First-principles data

[r2SCAN+U] RbFeMo2O8 in P-3m1 (remark: without LO-TO splitting): highest optical phonon frequency at Γ = 984 cm-1